Calculated properties

Task: estimate the r²SCAN ΔSCF result for an O atom (neighbours Zn at 1.91 Å (which has 4 O), Zn at 1.91 Å (4 O), In at 2.11 Å (5 O); 3.05 Å from the defect) at interstitial H (charge -1; as H on metal; nearest metals Zn at 1.6 Å, Zn at 1.7 Å, In at 3.3 Å, Zn at 3.5 Å and In at 3.6 Å) in amorphous In-Zn oxide (In:Zn = 1:1) (remark: not checked against measurements; a learned potential made the glass; usually not the lowest form at this charge; without the cell's charged background, about 0.2 eV higher per unit of positive charge).
Answer: O 1s core-level binding energy shift relative to the O average in the defect-free film -0.31 eV

Q: What does PBEsol ΔSCF on r²SCAN+rVV10 geometries give for an O atom (bonded to C and Si) of intact adsorbed (3-aminopropyl)triethoxysilane on uncovered (0001) face of ruthenium (coverage 0.63 per nm²) (remark: not checked against measurements; the hole is probably overscreened in this small cell; a charge-transfer final state, so the main line may lie higher)?
A: The core-level O 1s binding-energy shift (relative to O bonded to C and Si in gaseous APTES, after adding the adsorbate-free surface's work function) is 1.04 eV.

Task: estimate the HSE06 ΔSCF on r²SCAN+rVV10 geometries result for an O atom (in C4H13N2O3Si; bonded to O and Si) of the adsorbed product of the step O-SiH(NMe2)2* + O3 → O-Si(NMe2)2(OOOH)* (earlier: SiH(NMe2)3 binds at O-H and loses NMe2 as HNMe2) on α-cristobalite SiO2(101) with 4.9 single silanols per nm² (coverage 0.61 per nm²) (remark: not checked against measurements; the product may have lower forms; less sure, as electrons probably drifted into a level that the hole pulls down).
Answer: BE(O 1s) − BE(O 1s, O bonded to O in O3 gas) -3.01 eV

Q: What does HSE06 ΔSCF give for an O atom (bonded to 1 H at 0.97 Å, 2 Zn at 1.96 to 2.05 Å and 1 Ga at 2.09 Å; bonded to the added H; 1.1 Å into the amorphous InGaZnO4 from the interface) at interstitial H (charge +1; 1.0 Å into the amorphous InGaZnO4 from the interface) in a stack of amorphous HfO2 on amorphous InGaZnO4 (remark: atoms' shifts narrowly missed their lab check; one small model of the interface)?
A: The O 1s BE shift (reference: mean peak position inside the amorphous InGaZnO4, defect absent) is 1.91 eV.

Q: What does LAK ΔSCF on r²SCAN geometries give for an O atom (neighbours Zn at 1.91 Å (which has 4 O), Zn at 1.94 Å (3 O), Zn at 2.00 Å (3 O), In at 2.16 Å (5 O); 2.59 Å from the defect) at an O vacancy holding one H (charge +1; as H on metal; the missing O was bonded to 1 In and 3 Zn; nearest metals Zn at 2.0 Å, Zn at 2.1 Å, In at 2.4 Å, Zn at 2.8 Å and Zn at 3.4 Å) in amorphous In-Zn-O with In:Zn = 1:3 (remark: not checked against measurements; a learned potential made the glass; without the cell's charged background, about 0.2 eV higher per unit of positive charge)?
A: The O 1s core-level binding energy shift relative to the O average in the defect-free film is 0.29 eV.

Q: What does HSE06 ΔSCF on r²SCAN geometries give for substitutional bismuth on the lanthanum site in hexagonal lanthanum(III) oxide (charge -2, atom: O with 1 Bi at 2.48 Å and 5 La at 2.54 to 2.77 Å, 2.5 Å from the defect) (remark: such values missed their lab check; metastable, as the same atoms form a lower defect)?
A: The O 1s BE shift referenced to the same crystallographic site in the pristine host is 0.03 eV and the O 1s BE shift referenced to the mean over O sites in the pristine host is -0.23 eV.

Q: What does PBEsol ΔSCF on HSE06 geometries give for an O atom (bonded to 1 O at 1.44 Å and 2 Ga at 1.93 to 2.11 Å; 4.2 Å from the defect's centre; 5.7 Å into the amorphous InGaZnO4 from the other interface) at interstitial O (charge 0; 6.2 Å into the amorphous InGaZnO4 from the interface) in a stack of amorphous SiO2 on amorphous InGaZnO4 (remark: atoms' shifts narrowly missed their lab check; one small model of the interface; includes a wider rearrangement of the stack; atoms move off their sites)?
A: The O 1s binding energy shift with respect to the same atom without the defect is 2.32 eV, the O 1s ΔBE, initial-state part (with defect minus without, same atom) is 1.89 eV and the final-state term of ΔEB(O 1s) relative to the same atom in the defect-free model is 0.43 eV.

Q: What does r²SCAN ΔSCF give for an O atom (neighbours Zn at 1.82 Å (which has 4 O), Zn at 1.88 Å (4 O), Zn at 1.92 Å (4 O); 3.14 Å from the defect) at an O vacancy holding one H (charge +1; as H on metal; the missing O was bonded to 4 Zn; nearest metals Zn at 1.8 Å, Zn at 1.9 Å, Zn at 2.6 Å, Zn at 2.7 Å and Zn at 3.1 Å) in amorphous Ga-Zn oxide (Ga:Zn = 1:5) (remark: not checked against measurements; a learned potential made the glass; without the cell's charged background, about 0.2 eV higher per unit of positive charge)?
A: The O 1s core-level binding energy shift relative to the O average in the defect-free film is -0.63 eV.